DFT results

With r²SCAN-D4//ωB97X-D3(BJ), we obtain for TeF3⁺ formation from gas-phase TeF4 (e⁻ + TeF4 → TeF3⁺ + F + 2e⁻) (remark: not checked against measurements) a thermodynamic threshold energy at 0 K of 12.89 eV.

With scalar-relativistic CCSD(T), we obtain for the V + Pd system (two neutral atoms in free space) (lowest-energy electronic solution found, head-on encounter, energy as ECM) (remark: not checked against measurements; less sure, as one determinant describes the pair poorly) a distance of closest approach at 1 eV of 1.716 angstrom and a distance of closest approach at 3 eV of 1.619 angstrom.

Calculations on the gas-phase dissociative ionization e⁻ + SiMe2(CF3) → SiMe(CF3) + CH3⁺ + 2 e⁻ with PBE0-D3(BJ)//ωB97X-D3(BJ) (remark: not checked against measurements) yield a thermodynamic threshold energy at 0 K of 12.85 eV.

Calculations on an intermediate in the gas-phase formation of RhH(SiH3)Cl(CO) from RhCl(CO) and SiH4 via oxidative addition (triplet, with both the old and the new bonds, off the path) with ωB97X-D3(BJ) yield a Si–H distance (bond broken in the reaction) of 1.56 angstrom, a Mayer bond order of the Si–H bond broken in the reaction of 0.74, a distance between the Rh and Si atoms that become bonded in the reaction of 2.40 angstrom, a Mayer bond order of the Rh–Si bond formed in the reaction of 0.53, a distance between the Rh and H atoms that become bonded in the reaction of 1.93 angstrom and a Mayer bond order of the Rh–H bond formed in the reaction of 0.25.

With r²SCAN ΔSCF on r²SCAN+rVV10 geometries, we obtain for a surface Cu atom (bonded to 9 Cu, and to O of the adsorbate; 0.1 Å above the adsorbate-free surface's top heavy atom; one of 5 alike) beside reacted Ge(OMe)4 (split into C3H9GeO3 (on Cu) and CH3O (on Cu)) on adsorbate-free Cu(111) (θ = 1.14 nm⁻²) (remark: its lab check passed, but had no case like this; other products may be lower) a BE(Cu 2p3/2) relative to the Fermi edge with single-line experimental calibration of 932.45 eV, a Cu 2p3/2 binding energy shift relative to the substrate peak of -0.35 eV, an initial-state part of BE(Cu 2p3/2) − BE(substrate Cu 2p3/2) of -0.38 eV and a ΔBE_final(Cu 2p3/2) vs. substrate peak of 0.03 eV.

Calculations on Sn at the coincidence interface of Cu(111) with Ti-terminated TiN(111) (one solute atom per 0.66 nm², matched at 4:3 surface cells, rotated by 30°, TiN strained by -2.4% and -2.4%) with r²SCAN (remark: not checked against measurements; an idealized interface, with no sites tried inside the TiN) yield a minimum segregation energy over all sites, relative to a substitutional site in bulk Cu (negative if bound) of -0.36 eV.

With HSE06, we obtain for BaNi2Ge2 (space group I4/mmm) (r2SCAN structure) a ρ₀λ product along a (constant mean free path approximation) of 11.1 ×10⁻¹⁶ Ω m², a ρλ along the c axis at constant λ of 27.1 ×10⁻¹⁶ Ω m² and a resistivity-mean free path product ρλ in the constant-λ approximation (from the orientationally averaged conductivity) of 13.9 ×10⁻¹⁶ Ω m².

Calculations on rock salt GaN with Sc on 12.5% of the cation sites (stress-free, one quasi-random Ga42Sc6N48 cell) with LDA (remark: the same calculation in r2SCAN+rVV10 missed its lab check) yield a total energy relative to the wurtzite structure of 643.7 meV per formula unit.

With harmonic transition-state theory on rev-vdW-DF2, we obtain for *CH3N → *CH2N + *H over Ru(10-11) (remark: this method missed its lab check on barriers) a log10 of the forward rate coefficient in s⁻¹ at 200 °C of 6.3, a log10 of the forward rate coefficient in s⁻¹ at 300 °C of 7.4, a log10 of the forward rate coefficient in s⁻¹ at 400 °C of 8.2 and a 300 °C reverse rate constant per site at unit coverages, log10(k/s⁻¹) of 6.8.

Calculations on S in place of one Al atom 2.2 Å below the Al/Rh-terminated RhAl(110) surface with RPBE on rescaled rev-vdW-DF2 geometries (remark: the same calculation in rev-vdW-DF2 missed its lab check on pure metals) yield a substitutional formation energy E_f (μ_S from gaseous H2S minus H2, μ_Al from bulk solid Al) of 3.50 eV and a seg. energy (ref. like site at depth 4.3 Å, negative favors this site) of -0.72 eV.

Calculations on the point defect Co_Ga in IGZO (space group P2/m) (Ga and Zn ordered in rows, charge 0, spin 2, about Cs symmetry, nucleus: O with 1 Ga at 1.88 Å, 2 Zn at 1.97 Å and 1 Co at 2.16 Å, 2.16 Å from the atom with the most spin) with HSE06 (remark: the sign means little, as η is near 1) yield a ¹⁷O CQ of -2.32 MHz and a η of 0.92.

With CCSD(T)//PBE0-D3(BJ), we obtain for the gas-phase reaction SiH3(NMe2) + NH3 → SiH3(NH2) + HNMe2 (remark: not checked against measurements; the barrier from the reactants' complex may be much higher) a one-step activation enthalpy at 298 K relative to the separated reactants of 108.8 kJ mol⁻¹.

With r²SCAN on r²SCAN+rVV10 geometries, we obtain for a C atom (bonded to 2 H, C and S) of intact adsorbed EtSH on bare Si(100) p(2×2) surface with tilted dimers (θ = 0.85 nm⁻²) (remark: at best metastable, as a reacted form is lower) a C Bader charge (ground state) of -0.11 e.

With r²SCAN-D4//ωB97X-D3(BJ), we obtain for the gas-phase reaction MoO2Cl2 + C6H5OH → MoO(OC6H5)(OH)Cl2 (second reactant: a molecular model of a phenolic hydroxyl; surface modeled: an oxidised carbon mask, or a resist) (remark: not checked against measurements) an enthalpy of the singlet transition state relative to the separated reactants at 298 K of 51.4 kJ mol⁻¹.

Calculations on an O atom (bonded to 2 In and 2 Zn; 3.68 Å from the defect) at interstitial H (charge +1; as a hydroxyl; nearest metals Zn at 2.4 Å, In at 2.6 Å, Ga at 2.6 Å, In at 2.8 Å and In at 3.1 Å) in amorphous In-Ga-Zn oxide (In:Ga:Zn = 5:1:3) with r²SCAN (remark: not checked against measurements; a learned potential made the glass; without the cell's charged background, about 0.2 eV higher per unit of positive charge; with the core hole its sign may differ) yield an initial-state O 1s core-level binding energy shift relative to the O average in the defect-free film of -0.09 eV and an initial-state contribution to the O 1s binding energy shift, referenced to the same atom with no defect present of 0.10 eV.

With HSE06 on r²SCAN geometries, we obtain for an In atom (bonded to 5 O at 2.07 to 2.22 Å) in indium zinc oxide (amorphous, 1 In per 3 Zn) (quenched, defect-free, sample ID 1) (remark: such values missed their lab check, which had only other elements; a learned potential made the glass) a ¹¹⁵In quadrupole coupling C_Q (eQV_zz/h) of -160 MHz.

Calculations on [Ni(NH3)3(H2O)3]2+ in water (octahedral coordination, spin triplet) with ωB97M-V/SMD//B3LYP-D4 with 12 explicit outer waters yield a total charge on the outer waters from IAO population analysis of 0.25 e.

With HSE06+D3(BJ)//r²SCAN+rVV10, we obtain for a 4-atom Ta cluster on bare monoclinic HfO2(-111) (lowest form found, unreacted with the surface) (remark: the same calculation in r2SCAN+rVV10 missed its lab check; rests on an intact structure that is metastable against reacting with the surface) a binding energy per atom relative to isolated adatoms (positive = bound) of 2.24 eV and a fragmentation energy, N → 2 + 2 atoms, both fragments adsorbed of 3.85 eV.

With ωB97M-V/SMD//B3LYP-D4, we obtain for the aqueous cleavage of the Zr-N bond of ZrF3-NHZr(OH)3 (a cluster model of the oxidised surface of a nitride of Zr) by F⁻ (3 further explicit waters, etchant at 1 mol/L, a path on which the metal first binds the new group) (remark: this method missed its lab check; includes the metal's uptake of water; the metal may hold too few waters; forms with a further bridge, which can be much lower, were left out) an electronic energy change on forming the reactant complex from the isolated reactants of -246.1 kJ mol⁻¹, a relative electronic energy of TS1 (Zr–F bond forming, separated reactants = 0) of -223.2 kJ mol⁻¹, a ΔE_elec (separated reactants → INT, bond intact, new metal-bound group other than H2O) of -294.0 kJ mol⁻¹, an electronic energy of the second transition state (Zr–N bond breaking) with respect to the isolated reactants of -221.4 kJ mol⁻¹ and a ΔEel(separated reactants → product complex) of -316.0 kJ mol⁻¹.

Calculations on amorphous indium gallium zinc oxide with an atomic ratio of In:Ga:Zn = 5:1:6 (defects: none) with HSE06 on r²SCAN geometries (remark: such values missed their lab check; a learned potential made the glass) yield a mean size of the quadrupole coupling C_Q of ⁶⁷Zn (highest of 4 quenched samples) of 21.1 MHz, a scatter (1σ) of the mean size of the quadrupole coupling C_Q of ⁶⁷Zn (over 4 quenched samples) of 0.2 MHz, a mean size of the quadrupole coupling C_Q of ⁷¹Ga (mean over 4 quenched samples) of 18.3 MHz, a mean size of the quadrupole coupling C_Q of ⁷¹Ga (lowest of 4 quenched samples) of 16.5 MHz, a mean size of the quadrupole coupling C_Q of ⁷¹Ga (highest of 4 quenched samples) of 19.4 MHz and a scatter (1σ) of the mean size of the quadrupole coupling C_Q of ⁷¹Ga (over 4 quenched samples) of 1.3 MHz.

Calculations on a Si atom (bonded to 3 O at 1.63 to 1.71 Å and 1 Ti at 2.67 Å; bonded to the added Ti; 1.3 Å into the amorphous SiO2 from the interface) at Ti on Hf's site (charge -3; spin moment 1 μB; at the interface) in a stack of amorphous SiO2 with an amorphous HfO2 overlayer with r²SCAN ΔSCF on HSE06 geometries (remark: atoms' shifts narrowly missed their lab check; one small model of the interface; the mean of any spin-split line; includes a wider rearrangement of the stack; atoms move off their sites; the frozen core made Si's shifts 12% too large in test molecules) yield a Si 2p chemical shift relative to the same atom in the absence of the defect of -1.84 eV.

Calculations on a Si atom (bonded to 3 N at 1.71 to 1.75 Å and 1 Si at 2.33 Å; 0.0 Å from the defect's centre; 5.4 Å into the amorphous Si3N4 from the interface) at a Si dangling bond (backed by three N) (charge -1; 5.4 Å into the amorphous Si3N4 from the interface) in a stack of SiO2/Si3N4 interface model 2 with HSE06 (remark: one small model of the interface; the defect has rebonded away from its first site) yield a net charge on Si from ground-state IAO population analysis of 1.10 e.

With scalar-relativistic LDA, we obtain for the F + Tc system (two neutral atoms in free space) (most stable electronic state found within the spin-unrestricted approach) (remark: unlike r2SCAN's) a N↑ − N↓ at 0.2 Å separation of 0.00 and a N↑ − N↓ at 1.3 Å separation of 0.00.

Calculations on the point defect Cl_As in zinc blende gallium(III) arsenide (space group F-43m) ([defect] = 1×10²⁰ cm⁻³, q = +2, ignoring scattering from mobile carriers) with r²SCAN + T-matrix and Boltzmann transport (remark: this method missed its lab check on dopants that give free carriers; rough, as a distortion around the defect is nearly unstable) yield a mean phonon-defect scattering rate at 0.5 THz (mass perturbation only) of 0.0034 ns⁻¹, a mean phonon-defect scattering rate at 1 THz (mass perturbation only) of 0.060 ns⁻¹, a mean phonon-defect scattering rate at 1.5 THz (mass perturbation only) of 0.38 ns⁻¹, a mean phonon-defect scattering rate at 2 THz (mass perturbation only) of 2.2 ns⁻¹, a mean phonon-defect scattering rate at 3 THz (mass perturbation only) of 8.2 ns⁻¹ and a mean phonon-defect scattering rate at 4 THz (mass perturbation only) of 2.7 ns⁻¹.